First-principles data

Ni2PtTi2, slab cut parallel to the (100) plane, thickness ≈ 10 Å, indices referred to the ordered cell | HSE06 | work function: 3.94 eV